Computed values

MgCdSe2 [Pmn21]
functional: DFT (PBEsol)
a-axis lattice constant: 4.260 Å
unit-cell edge length b: 8.487 Å
c lattice constant: 6.008 Å
ρ: 4.505 g/cc
mean nearest-neighbour distance: 2.585 Å
minimum distance between any two atoms: 2.568 Å

SnC [P6₃mc], substitutional N impurity at the C site (site 1 of 2), 1 in 16
functional: r2SCAN meta-GGA
a-axis lattice constant: 3.573 Å
c lattice constant: 11.68 Å
mean dopant–neighbour distance over the 4 closest atoms: 2.204 Å
ΔV/V (per-atom volumes): 0.353 %

NbMoS4 [Cm], As substituting for S (site 1 of 4), 1 in 24
functional: r2SCAN+D3(BJ)
a-axis lattice constant: 12.13 Å
unit-cell edge length b: 3.265 Å
c lattice constant: 5.661 Å
mean dopant–neighbour distance over the 3 closest atoms: 2.572 Å
ΔV/V (per-atom volumes): -0.092 %

zincblende AlP
functional: DFT (PBE)
a-axis lattice constant: 5.506 Å
ρ: 2.306 g/cc
mean nearest-neighbour distance: 2.384 Å
mean separation ⟨d⟩ between aluminum and its 4 closest neighbors: 2.384 Å
expt.: a = 5.451 Å (cubic), density 2.42 g/cm³ (zincblende, 298 K)

WGeSi [I4mm], substitutional Ga impurity at the Ge site, 1 in 9
functional: DFT (PBE)
a-axis lattice constant: 3.283 Å
c lattice constant: 8.099 Å
mean dopant–neighbour distance over the 10 closest atoms: 2.697 Å
ΔV/V (per-atom volumes): -0.003 %

NiRuSi₄ [P4/mmm], substitutional Pd impurity at the Ru site, 1 in 4
functional: DFT (PBE)
a-axis lattice constant: 3.901 Å
c lattice constant: 5.675 Å
mean dopant–neighbour distance over the 8 closest atoms: 2.504 Å
ΔV/V (per-atom volumes): 1.002 %

AlGaLa₂O₆ [I4/m]
functional: DFT (PBEsol)
a-axis lattice constant: 5.383 Å
c lattice constant: 7.712 Å
ρ: 6.992 g/cc
mean nearest-neighbour distance: 2.020 Å
minimum distance between any two atoms: 1.893 Å

ordered Ge₁.₅Si₁.₅N₄ [C2], substitutional In impurity at the Si site (site 2 of 2), 1 in 6
functional: r2SCAN meta-GGA
a-axis lattice constant: 9.598 Å
unit-cell edge length b: 6.679 Å
c lattice constant: 6.777 Å
mean dopant–neighbour distance over the 4 closest atoms: 2.079 Å
ΔV/V (per-atom volumes): 4.880 %

ordered Hg₀.₅Zn₀.₅Cl₂, two-dimensional structure
functional: DFT (PBE)
a-axis lattice constant: 3.810 Å
vertical distance between the top and bottom atoms: 2.880 Å
mean separation ⟨d⟩ between mercury and its 6 closest neighbors: 2.702 Å

CuTh₂ [I4/mcm]
functional: r2SCAN meta-GGA
a-axis lattice constant: 7.316 Å
c lattice constant: 5.710 Å
ρ: 11.47 g/cc
mean nearest-neighbour distance: 3.015 Å
minimum distance between any two atoms: 2.855 Å
expt.: a = 7.28 Å (CuAl2 type (C16), X-ray powder diffraction)

As₂S₃ [C2/m], substitutional Si impurity at the As site (6-fold site), 1 in 12
functional: PBE+D3(BJ)
a-axis lattice constant: 12.80 Å
unit-cell edge length b: 3.583 Å
c lattice constant: 8.887 Å
mean dopant–neighbour distance over the 6 closest atoms: 2.337 Å
ΔV/V (per-atom volumes): -0.941 %

Zr₂CAl MAX phase [P6₃/mmc]
functional: DFT (PBEsol)
a-axis lattice constant: 3.289 Å
c lattice constant: 14.52 Å
ρ: 5.406 g/cc
mean nearest-neighbour distance: 2.467 Å
minimum distance between any two atoms: 2.276 Å
expt.: a = 3.32, c = 14.56 Å, density 5.3 g/cm³ (theoretical density from lattice parameters)

AlSc₃YN₅ [Cm], substitutional Mg impurity at the Sc site (site 3 of 3), 1 in 9
functional: r2SCAN meta-GGA
a-axis lattice constant: 10.55 Å
unit-cell edge length b: 3.186 Å
c lattice constant: 7.813 Å
mean dopant–neighbour distance over the 6 closest atoms: 2.299 Å
ΔV/V (per-atom volumes): -0.405 %

LaLuO3 [P3m1]
functional: DFT (PBEsol)
a-axis lattice constant: 3.745 Å
c lattice constant: 17.61 Å

Al7Mo [Pm-3]
functional: DFT (PBEsol)
a-axis lattice constant: 5.019 Å

Ru₂NbTi [Fm3̄m]
functional: DFT (PBEsol)
a-axis lattice constant: 6.187 Å